DFT results

The (001) facet of ordered Hf$_{0.5}$Ti$_{0.5}$O$_{2}$ (space group #13) (7.6 Å thick) was studied in WC (remark: doubtful: it includes the strain energy of another functional's geometry), where its surface energy equals 1.24 J/m2.
The (010) facet of TaMo (space group #65) (7.0 Å thick) was studied in LDA (remark: doubtful: it includes the strain energy of another functional's geometry), where its surface energy equals 3.20 J/m2.
Within PBE, the (001) facet of TiPtSi (space group #62) (7.4 Å thick) is found to have a surface energy of 2.20 J/m2.
The (110) facet of CsKSnCl$_{6}$ (space group #216) (14.9 Å thick) was studied in PBE, where its surface energy equals 0.06 J/m2.
Within r²SCAN, the (100) facet of PdNiGe (space group #31) (3.9 Å thick) (remark: doubtful: it includes the strain energy of another functional's geometry) is found to have a surface energy of 1.48 J/m2.
Within SevenNet-l3i5 (machine-learned potential), the (11$\bar{2}$0) facet of SrGaSiH (space group #156) (4.2 Å thick) is found to have a surface energy of 0.74 J/m2.
The (110) facet of Na$_{3}$Pb$_{2}$ (space group #12) (10.1 Å thick) was studied in PET-OMat-S (machine-learned potential), where its surface energy equals 0.16 J/m2.
The (010) facet of FeNiB$_{2}$ (space group #31) (5.2 Å thick) was studied in PBEsol (remark: doubtful: it includes the strain energy of another functional's geometry), where its surface energy equals 2.80 J/m2.
The (11-20) surface of In2Bi (space group P-6m2) (10.9 Å film) was studied in LDA (remark: doubtful: it includes the strain energy of another functional's geometry), where its surface energy equals 0.45 J/m2.
The (010) facet of Sn$_{2}$Si$_{2}$Ge$_{3}$C (space group #8) (7.8 Å thick) was studied in PET-MAD-S 1.6 (machine-learned potential), where its surface energy equals 0.58 J/m2.
Within PBEsol, the (110) facet of Li$_{2}$GaPTe (space group #123) (10.1 Å thick) is found to have a surface energy of 0.34 J/m2.
The (100) facet of NbAs$_{2}$ (niobium diarsenide) (space group #12) (8.2 Å thick) was studied in LDA (remark: doubtful: it includes the strain energy of another functional's geometry), where its surface energy equals 1.68 J/m2.
The (11$\bar{2}$0) facet of HfAl (space group #187) (9.2 Å thick) was studied in PBEsol (remark: doubtful: it includes the strain energy of another functional's geometry), where its surface energy equals 1.61 J/m2.
The (010) surface of CuAl2 (space group Cmmm) (11.6 Å film) was studied in revPBE+D3(BJ) (remark: doubtful: it includes the strain energy of another functional's geometry), where its surface energy equals 1.98 J/m2.
The (10$\bar{1}$0) facet of L11 NiCu (4.3 Å thick) was studied in optB88-vdW (remark: doubtful: it includes the strain energy of another functional's geometry), where its surface energy equals 2.41 J/m2.
The (100) facet of CoCu (space group #12) (4.1 Å thick) was studied in PBE, where its surface energy equals 1.56 J/m2.
The (010) surface of In2GaAlP4 (space group Cm) (10.0 Å film) was studied in LDA (remark: doubtful: it includes the strain energy of another functional's geometry), where its surface energy equals 0.75 J/m2.
Within PET-OMat-S (machine-learned potential), the (0001) facet of hcp nickel (space group #194) (18.1 Å thick) is found to have a surface energy of 1.95 J/m2. Experiment gives Ni (Fm-3m) a mean surface energy of 1.9 J/m² (at high temperature, weighted wire creep).
Within CHGNet 0.3.0+D3(BJ) (machine-learned potential), the (100) surface of Sr2NiWO6 (space group I4/m) (8.4 Å film) (remark: not the ground state) is found to have a surface energy of 1.40 J/m2.
Within MACE-MPA-0 (machine-learned potential), the (11$\bar{2}$0) facet of BaHfO$_{2}$ (space group #160) (5.6 Å thick) is found to have a surface energy of 0.06 J/m2.
Within PBE, the (10-10) surface of MoGe (space group P6/mmm) (10.9 Å film) is found to have a surface energy of 1.70 J/m2.
The (11$\bar{2}$0) facet of AlB$_{3}$P$_{2}$As$_{2}$ (space group #160) (8.5 Å thick) was studied in PBE+D3(BJ) (remark: doubtful: it includes the strain energy of another functional's geometry), where its surface energy equals 1.38 J/m2.
Within PET-OMat-S (machine-learned potential), the (010) facet of PdNiSi$_{2}$ (space group #26) (17.5 Å thick) is found to have a surface energy of 1.52 J/m2.
The (100) facet of Si$_{3}$CGe$_{2}$ (space group #119) (7.2 Å thick) was studied in PET-OMat-S (machine-learned potential), where its surface energy equals 0.96 J/m2.
The (100) surface of GaInAlN3 (space group C2/m) (7.5 Å film) was studied in PET-OMAD-S (machine-learned potential), where its surface energy equals 2.03 J/m2.
Within PBE, the (100) facet of PdNiAlBi (space group #31) (4.2 Å thick) is found to have a surface energy of 0.97 J/m2.
Within PBE, the (110) facet of CoPtAl$_{2}$ (space group #123) (6.4 Å thick) is found to have a surface energy of 1.44 J/m2.
Within PBEsol, the (11$\bar{2}$0) facet of ordered Hf$_{0.5}$Zr$_{0.5}$N (space group #187) (7.9 Å thick) (remark: doubtful: it includes the strain energy of another functional's geometry) is found to have a surface energy of 2.81 J/m2.
Within PBEsol, the (11$\bar{2}$0) facet of AuCuSn$_{2}$ (space group #164) (8.6 Å thick) (remark: doubtful: it includes the strain energy of another functional's geometry) is found to have a surface energy of 0.88 J/m2.
The (100) surface of LaSn2 (space group Cmmm) (4.5 Å film) was studied in PBEsol, where its surface energy equals 0.95 J/m2.
Within PBE, the (001) facet of cubic scandium nitride (15.7 Å thick) (remark: doubtful: it includes the strain energy of another functional's geometry) is found to have a surface energy of 1.21 J/m2.
The (11$\bar{2}$0) facet of Ag (silver) (space group #166) (5.7 Å thick) was studied in SCC-DFTB (tight binding), where its surface energy equals 1.18 J/m2. Experimentally, Ag (Fm-3m) has a mean surface energy of 1.14 J/m² (crystal-vapor).